First-principles data

reaction SiH2Cl2* → SiHCl2* + H* on Si-terminated CoSi2(111) precovered with 2.7 Me-amd per nm², 1.49 nm² cell, Me-amd: N,N'-dimethylacetamidinate / harmonic transition-state theory on optB88-vdW//rev-vdW-DF2 (remark: the same calculation in rev-vdW-DF2 missed its lab check on clean surfaces' barriers; the layer has a lower arrangement that the search missed; any barrier to entering the layer is left out) / log10(reaction probability per collision from the gas) at 300 °C, site blocking by the layer ignored 0.0
the reaction MoBr4* → MoBr3* + Br* on Mo(110) precovered with 14.3 Al per nm², 1.12 nm² cell / harmonic transition-state theory on r2SCAN+rVV10//rev-vdW-DF2 (remark: the same calculation in rev-vdW-DF2 missed its lab check on clean surfaces' barriers; may be too fast, as any rise to the separated fragments isn't counted) / log10 of the reactive sticking probability at 300 °C 0.0
H2* → 2H* step on Rh(211) precovered with hexafluoroacetylacetonate (hfac) at 2.2 per nm², 1.78 nm² cell, hfac: hexafluoroacetylacetonate / harmonic transition-state theory on r2SCAN+rVV10//rev-vdW-DF2 (remark: the same calculation in rev-vdW-DF2 missed its lab check on clean surfaces' barriers; the search may have missed a lower arrangement of the layer; any barrier to entering the layer is left out; the slab's lower magnetic state isn't used) / log10(reaction probability per collision from the gas) at 300 °C, site blocking by the layer ignored 0.0
CH3CH2I* → CH2CH2I* + H* on Ru(0001) precovered with 2.9 PF3/nm², slab area 1.02 × 10⁻¹⁴ cm² per cell / harmonic transition-state theory on optB88-vdW//rev-vdW-DF2 (remark: the same calculation in rev-vdW-DF2 missed its lab check on clean surfaces' barriers; any barrier to entering the layer is left out) / log10(reaction probability per collision from the gas) at 300 °C, site blocking by the layer ignored 0.0